At the optB88-vdW on rev-vdW-DF2 geometries level, an ordered monolayer of the amine C8H19N (R-NH2 → RNH2*, R = octyl) on Ir(111) (clean surface) (remark: this kind of calculation missed its lab check) shows a surface coverage that minimizes the energy per molecule (out of 3.93, 4.49 and 5.24) of 3.93 molecules/nm².
According to RPBE//r²SCAN+rVV10, the etch step (*Ge)(*GeH)GeF2 + H2O(g) → (*Ge)GeF2(OH) + *GeH2 (H2O breaking the Ge-Ge chain bond; once the site has reacted with 1 HF) on Ge(110), with one H on each top Ge atom (1.36 nm² cell) (remark: not checked against measurements) has a reactant adsorption energy (negative if bound) of -0.04 eV and a product energy relative to the separated reactants of 1.00 eV.
At the PBEsol on r²SCAN geometries level, the recoil ejection of Mg from the surface of bare MgO(100) (kick 25° from the outward normal at a random open azimuth to the Mg atom, which has 5 Mg-O bonds to the surface and lies 0.04 Å below the highest atom, 1.41 nm² cell at 0 K) (remark: not checked against measurements) shows an unrelaxed removal energy of neutral Mg (all atoms fixed) of 10.57 eV.
According to optB86b-vdW on r²SCAN geometries, Li diffusing by the vacancy mechanism in Al₃Ru₂ (space group I4/mmm, no. 139) (on Al's site, paired with a vacancy of Al) (remark: not checked against measurements) has a solute–vacancy binding enthalpy at 0 K (positive when the pair is bound) of -0.10 eV.
According to r2SCAN, an O atom (bonded to 3 In and 1 Ga; 2.54 Å from the defect) at interstitial H (charge +1; as a hydroxyl; nearest metals Ga at 2.4 Å, Ga at 2.5 Å, In at 2.6 Å, In at 2.6 Å and In at 2.7 Å) in amorphous InGaO_x (In/Ga = 1/1) (remark: not checked against measurements; a learned potential made the glass; without the cell's charged background, about 0.2 eV higher per unit of positive charge; with the core hole its sign may differ) has an initial-state O 1s core-level binding energy shift relative to the O average in the defect-free film of -0.54 eV and an initial-state contribution to the O 1s binding energy shift, referenced to the same atom with no defect present of -0.08 eV.
At the r2SCAN level, Al on the Ru site at the metastable RuAl(110)‖O-terminated α-quartz SiO₂(0001) coincidence interface (substituting for Ru 0.7 Å from the interface plane, one antisite atom per 1.26 nm², matched at 10:6 surface cells, rotated by 0°, SiO2 strained by 1.1% and -1%) (remark: not checked against measurements; an idealized interface, with no sites tried inside the SiO2; the partner has distorted; the clean interface may be only metastable; may not be fully relaxed; the host has moments that may be an artifact; the interface was relaxed in a higher electronic state) shows a solute binding energy relative to a substitutional site in bulk RuAl, negative if bound of -1.43 eV.
According to ωB97M(2) with measured sublimation enthalpies, the reaction Ru(Me-amd)2(CO)2(g) + 17/3 O3(g) → Ru(s) + 6 CO2(g) + 4 HCN(g) + 7 H2O(g) (Me-amd: N,N'-dimethylacetamidinate) (remark: the same calculation in ωB97M-V missed its lab check) has a ΔH_298K for the reaction of -43.12 eV.
According to HSE06-D3(BJ)//r²SCAN+rVV10, the reaction N-H* + GaMe3 → N-GaMe2* + CH4 (first ligand exchange) on α-cristobalite SiO2(101) with 4.9 NH2 per nm² (1.63 nm² cell) (remark: not checked against measurements; the surface is metastable, as it has a lower form) has a reactant adsorption energy (negative if bound) of -1.15 eV, a reaction energy from separated reactants to separated products of -1.12 eV, a net energy change from isolated reactants to isolated products at the most favorable site examined of -1.36 eV, an energy of reaction with all products still adsorbed, relative to the isolated reactants of -1.36 eV and a volatile by-product desorption energy of 0.24 eV.
According to r²SCAN-D4/SMD//B3LYP-D4, the splitting of the silicon model compound SiF₃-Si(SiH₃)₃ at the Si-Si bond by the OH⁻ anion in water (3 further explicit waters, etchant at 1 mol/L, associative path) (remark: this method missed its lab check) has a largest free energy barrier at 25 °C measured from the reactants or any preceding minimum of 34.8 kJ mol⁻¹ and a log10 k (Eyring, per bond, k in s⁻¹, 25 °C, 1 M etchant) of 6.7.
According to harmonic transition-state theory on optB88-vdW//rev-vdW-DF2, the reaction SiHCl3* → SiHCl2* + Cl* on Ni/Si-terminated NiSi(111) precovered with 1.9 Me-amd per nm² (1.54 nm² cell, Me-amd: N,N'-dimethylacetamidinate) (remark: the same calculation in rev-vdW-DF2 missed its lab check on clean surfaces' barriers; the layer rearranges into a higher form than its reference, and a lower one may exist; the search may have missed a lower arrangement of the layer; the path may rise further; only an estimate, as no saddle converged) has a log10(k1/s⁻¹), forward step, T = 200 °C of 3.0, a log10(k1/s⁻¹), forward step, T = 300 °C of 4.5, a log10(k1/s⁻¹), forward step, T = 400 °C of 5.6, a common logarithm of the rate constant of the back reaction in s⁻¹ per site, at 300 °C and unit coverages of -5.1 and a log10 γ (reaction probability per gas-phase collision with the surface, no blocking by the layer, 300 °C) of -4.9.
According to r2SCAN, a Zn atom (bonded to 4 O; 2.39 Å from the defect) at interstitial H (charge +1; as a hydroxyl; nearest metals Zn at 2.4 Å, Zn at 2.4 Å, In at 2.5 Å, In at 2.6 Å and In at 2.7 Å) in amorphous In-Ga-Zn-O (In:Ga:Zn = 2:1:3) (remark: not checked against measurements; a learned potential made the glass; without the cell's charged background, about 0.2 eV higher per unit of positive charge; with the core hole its sign may differ) has an initial-state Zn 1s core-level binding energy shift relative to the Zn average in the defect-free film of 0.32 eV and an initial-state contribution to the Zn 1s binding energy shift, referenced to the same atom with no defect present of 0.03 eV.
At the optB88-vdW//rev-vdW-DF2 level, SiH₃CH₃* → SiH₂CH₃* + H* on Br-precovered, Si-terminated TaSi₂(101̄2) (7.9 Br/nm²) (1.53 nm² cell) (remark: not checked against measurements; the surface itself rearranges; an adsorbed state may be short-lived; the layer rearranges into a higher form than its reference, and a lower one may exist; the layer has a lower arrangement that the search missed; may include a further rebuilding of the surface) shows a reaction energy at infinite separation of the adsorbed species of 0.36 eV.